First-principles data

## infinite-layer CaCuO$_{2}$, substitutional tin on the copper site (SnCu), 1 in 8
r²SCAN+rVV10 results
electronic DOS in a window of about ±0.4 eV centered on the Fermi energy: 0.112 states/eV per atom

## CoSn$_{2}$ (space group No. 140), substitutional nickel on the cobalt site (NiCo), 1 in 8
HSEsol results
electronic DOS in a window of about ±0.4 eV centered on the Fermi energy: 0.321 states/eV per atom

## Ru$_{3}$CoNiAl$_{5}$ (space group No. 99), neutral missing ruthenium atom (VRu) (next to 8 Al, 1 Co and 5 Ru), 40-atom cell
vdW-DF-cx results
electronic DOS in a window of about ±0.4 eV centered on the Fermi energy: 0.545 states/eV per atom

## YRh$_{2}$NiB (space group No. 10), substitutional oxygen on the boron site (OB), 1 in 6
DFT (PBEsol) results
electronic DOS in a window of about ±0.4 eV centered on the Fermi energy: 0.392 states/eV per atom

## Au$_{12}$Cu$_{3}$Zn (space group No. 123)
r²SCAN+SOC results
remark: doubtful
electronic DOS in a window of about ±0.4 eV centered on the Fermi energy: 0.314 states/eV per atom

## TiFeSi (space group No. 62), neutral iron antisite on the silicon site (FeSi), 24-atom cell
HSEsol results
electronic DOS in a window of about ±0.4 eV centered on the Fermi energy: 0.213 states/eV per atom

## Y$_{5}$Co$_{2}$Si (space group No. 69), substitutional calcium on the yttrium site (CaY) (5-fold site), 1 in 20
optB88-vdW results
electronic DOS in a window of about ±0.4 eV centered on the Fermi energy: 1.001 states/eV per atom

## Sc$_{2}$Ir$_{5}$P$_{2}$ (space group No. 123), substitutional gold on the iridium site (AuIr) (14-fold site), 1 in 20
r2SCAN meta-GGA results
electronic DOS in a window of about ±0.4 eV centered on the Fermi energy: 0.294 states/eV per atom

## Hf$_{2}$ZrTaFe$_{8}$ (space group No. 156), neutral missing hafnium atom (VHf) (next to 12 Fe, 3 Hf and 1 Ta), 36-atom cell
DFT (PBEsol) results
electronic DOS in a window of about ±0.4 eV centered on the Fermi energy: 1.082 states/eV per atom
degree of spin polarisation around E$_{F}$: -5.57 %
total spin magnetic moment of the cell: 30.08 Bohr magnetons
maximum local spin moment: 1.655 Bohr magnetons

## Sr$_{2}$CaPt$_{7}$Si$_{2}$ (space group No. 12), substitutional potassium on the strontium site (KSr), 1 in 6
DFT (PBEsol) results
electronic DOS in a window of about ±0.4 eV centered on the Fermi energy: 0.341 states/eV per atom

## Fe3CoNi4 (space group R3m)
r2SCAN meta-GGA results
electronic DOS in a window of about ±0.4 eV centered on the Fermi energy: 0.875 states/eV per atom
degree of spin polarisation around E$_{F}$: -68.72 %
maximum local spin moment: 2.912 Bohr magnetons

## V$_{4}$Pt$_{5}$Pd (space group No. 123), substitutional iridium on the platinum site (Ir$_{Pt}$) (site 3 of 3), 10% Ir
SCAN results
electronic DOS in a window of about ±0.4 eV centered on the Fermi energy: 0.732 states/eV per atom

## Ir3Cu4Al3 (space group P-1), Zn substituting for Cu (next to 4 Al, 4 Cu and 3 Ir), 1 in 12
optB88-vdW results
electronic DOS in a window of about ±0.4 eV centered on the Fermi energy: 0.474 states/eV per atom

## YB$_{6}$ (space group No. 221)
r2SCAN meta-GGA results
electronic DOS in a window of about ±0.4 eV centered on the Fermi energy: 0.116 states/eV per atom

## Pt$_{2}$Pd$_{3}$ (space group No. 139)
DFT (PBEsol) results
electronic DOS in a window of about ±0.4 eV centered on the Fermi energy: 1.620 states/eV per atom

## Sc$_{2}$Ir (space group No. 227), substitutional tungsten on the scandium site (WSc) (6-fold site), 1 in 16
HISS results
electronic DOS in a window of about ±0.4 eV centered on the Fermi energy: 0.619 states/eV per atom

## Pd3Sn2S2 (space group I213), neutral Sn vacancy, 28-atom cell
r²SCAN+D3(BJ) results
remark: doubtful: the cells may differ in a second way, such as a distortion that only some of them made, so their differences needn't come from the stated change
electronic DOS in a window of about ±0.4 eV centered on the Fermi energy: 0.325 states/eV per atom

## La$_{2}$Pt$_{2}$Ga$_{3}$Ge$_{3}$ (space group No. 5)
DFT-LDA results
electronic DOS in a window of about ±0.4 eV centered on the Fermi energy: 0.311 states/eV per atom

## Ta6GaSb (space group Pm-3), Nb substituting for Ta, 1 in 24
HSE06 hybrid DFT results
electronic DOS in a window of about ±0.4 eV centered on the Fermi energy: 0.794 states/eV per atom

## hP6-WB$_{2}$, substitutional carbon on the boron site (CB), 1 in 16
DFT (PBEsol) results
electronic DOS in a window of about ±0.4 eV centered on the Fermi energy: 0.159 states/eV per atom

## Ca2ScRh7P3 (space group I-4m2), neutral Ca vacancy, 26-atom cell
r2SCAN meta-GGA results
electronic DOS in a window of about ±0.4 eV centered on the Fermi energy: 0.620 states/eV per atom

## beta-MoB
MS0 results
electronic DOS in a window of about ±0.4 eV centered on the Fermi energy: 0.404 states/eV per atom

## Hf$_{2}$Cu$_{3}$Ga (space group No. 69), neutral missing hafnium atom (VHf) (next to 8 Cu, 4 Ga and 2 Hf), 36-atom cell
r²SCAN+SOC results
electronic DOS in a window of about ±0.4 eV centered on the Fermi energy: 0.624 states/eV per atom

## Zr$_{2}$TiMoC$_{4}$ (space group No. 160)
BEEF-vdW results
electronic DOS in a window of about ±0.4 eV centered on the Fermi energy: 0.298 states/eV per atom

## B2 TiRu, substitutional zinc on the ruthenium site (ZnRu), 1 in 16
DFT (PBEsol) results
electronic DOS in a window of about ±0.4 eV centered on the Fermi energy: 0.357 states/eV per atom

## Ti2Ni-type Hf$_{2}$Rh, neutral hafnium antisite on the rhodium site (HfRh), 24-atom cell
DFT (PBEsol) results
electronic DOS in a window of about ±0.4 eV centered on the Fermi energy: 0.878 states/eV per atom

## ZrGaSe (space group No. 129), substitutional iodine on the selenium site (ISe), 1 in 8
r2SCAN meta-GGA results
electronic DOS in a window of about ±0.4 eV centered on the Fermi energy: 0.406 states/eV per atom

## Y$_{5}$S$_{6}$ (space group No. 12), neutral hydrogen interstitial (H$_{i}$), 33-atom cell
r²SCAN+SOC results
electronic DOS in a window of about ±0.4 eV centered on the Fermi energy: 0.316 states/eV per atom

## K$_{2}$NbCl$_{6}$ (space group No. 164)
r²SCAN+D3(BJ) results
electronic DOS in a window of about ±0.4 eV centered on the Fermi energy: 0.744 states/eV per atom

## Ti$_{5}$Pd (space group No. 123), neutral titanium antisite on the palladium site (TiPd), 24-atom cell
r²SCAN+SOC results
electronic DOS in a window of about ±0.4 eV centered on the Fermi energy: 1.409 states/eV per atom

## D019 WCo$_{3}$ (space group No. 194), substitutional platinum on the cobalt site (PtCo), 1 in 18
optB88-vdW results
electronic DOS in a window of about ±0.4 eV centered on the Fermi energy: 0.837 states/eV per atom
degree of spin polarisation around E$_{F}$: -5.13 %
total spin magnetic moment of the cell: 4.288 Bohr magnetons
maximum local spin moment: 0.339 Bohr magnetons

## IrCo$_{2}$Ga (space group No. 216), substitutional manganese on the cobalt site (MnCo) (next to 4 Co and 4 Ir), 12.5% Mn
r2SCAN meta-GGA results
electronic DOS in a window of about ±0.4 eV centered on the Fermi energy: 0.641 states/eV per atom
degree of spin polarisation around E$_{F}$: -47.17 %
total spin magnetic moment of the cell: 16.31 Bohr magnetons
maximum local spin moment: 3.470 Bohr magnetons